With DFT-PBEsol, we obtain for the band of the C-C stretch of CH bonded to two C and Hf (the lower in wavenumber of 2 such; one mode per cell) at the reacting site before the step O-Hf(C5H5)(NMe2)(OH)* + H2O → O-Hf(C5H5)(OH)2* + HNMe2 (earlier: HfCp(NMe2)3 binds at O-H and loses NMe2 as HNMe2, then H2O replaces the grafted group's NMe2 with OH, releasing HNMe2) on α-cristobalite SiO$_{2}$(101) slab bearing 4.9 single silanols (≡Si-OH) per square nanometer of surface (simulation cell of 1.6 nm²) (remark: not checked against measurements) an infrared intensity I$_{⊥}$ (per cell, field perpendicular to the surface plane) of 0.2 km/mol.